DFT-HSE06 gives AgBC<sub>4</sub>P<sub>2</sub>N<sub>2</sub> (Cmm2, orthorhombic) (remark: doubtful: the cell and its end members may not have kept one structure) an energy of mixing from AgBC4N4 and AgBC4P4 in the P-43m structure of -31.39 meV/atom.
PET-MAD-S 1.6 (machine-learned potential) predicts that AgBC<sub>4</sub>PN<sub>3</sub> (R3m, rhombohedral) (remark: doubtful: the cell and its end members may not have kept one structure) has an energy of mixing from AgBC4N4 and AgBC4P4 in the P-43m structure of -26.92 meV/atom.